Q: What does DFT (PBEsol) give for O substituting for N (next to 3 In and 3 Ti) in Ti2InN3 (space group P-3m1) (1 in 12)?
A: The density of states within about 0.4 eV of the Fermi level is 0.295 states/eV per atom.

Task: estimate the MACE-MPA-0 (machine-learned potential) result for the point defect H_i^× in zinc blende cadmium(II) sulfide (32-site supercell, μ_S at the S-rich limit).
Answer: formation energy 0.93 eV

Task: estimate the revPBE result for a sheet of Hf2TiSnS8 (space group P2/m) (1 layer).
Answer: ionization potential 6.24 eV

Q: What does DFT (PBEsol) give for VFe2Co (space group P4/mmm, tetragonal) (remark: doubtful)?
A: The bulk modulus is 213 GPa.

Q: What does DFT (PBE) give for the point defect V_N^× (next to 1 Nb and 5 Ti) in Ti4NbN5 (space group C2/m, monoclinic) (simulation box of 30 atoms)?
A: The density of states within about 0.4 eV of the Fermi level is 0.449 states/eV per atom.

Task: estimate the PET-MAD-S 1.6 (machine-learned potential) result for the (100) surface of cotunnite (PbCl2) (space group Pnma) (15.1 Å film).
Answer: surface energy 0.45 J/m2

Task: estimate the MACE-MPA-0 (machine-learned potential) result for Sn2SiGeO8 (space group Cmmm, orthorhombic).
Answer: formation energy -1.97 eV/atom

Q: What does DFT (PBEsol) give for Ta substituting for V in VCoSb (space group F-43m) (1 in 8)?
A: The net spin moment of the cell is 7.995 μB and the largest spin moment on one atom is 1.469 μB.

Q: What does vdW-DF give for YC6 (space group P63/mmc)?
A: The density of states within about 0.4 eV of the Fermi level is 0.220 states/eV per atom.

Q: What does DFT (PBE) give for half-Heusler YAuSn(110) surface (film thickness 11.7 Å)?
A: The work function is 3.92 eV.

Task: estimate the DFT (PBE) result for the point defect Mg_Mn in ilmenite-type MnNiO3 (space group R-3, rhombohedral) (12.5% Mg doping) (remark: not the ground state).
Answer: net spin moment of the cell 35 μB and largest spin moment on one atom 2.914 μB

Task: estimate the r2SCAN meta-GGA result for a (110)-oriented film of CoGa (thickness ≈ 12 Å, Ti substituted for the outermost Ga).
Answer: density of states within about 0.2 eV of the Fermi level 0.773 states/eV per atom

Q: What does DFT (PBEsol) give for the point defect Al_Sn in ordered Sn0.5Ge0.5O2 (space group P-421m, tetragonal) (site fraction 1/4)?
A: The lattice constant a is 4.560 Å, the lattice constant c is 6.025 Å, the mean distance from the doped site to its 6 nearest neighbours is 1.938 Å and the change in volume per atom is -2.969 %.

Q: What does SCAN give for the point defect Ta_Nb^× in Hf2TaNbC4 (space group P2/m, monoclinic) (simulation box of 32 atoms)?
A: The density of states within about 0.4 eV of the Fermi level is 0.271 states/eV per atom.

Q: What does WC give for chromium difluoride (space group P21/c, monoclinic) (biaxially strained by -1.2% in the (100) plane)?
A: The calculated widest gap near the Fermi level is 0.839 eV and the calculated gap between filled and empty levels is 0.839 eV.

Task: estimate the DFT (PBE) result for ordered WGe0.5Si1.5(110) surface (space group P4mm, tetragonal) (film thickness 9.2 Å) (remark: doubtful).
Answer: density of states within about 0.2 eV of the Fermi level 0.499 states/eV per atom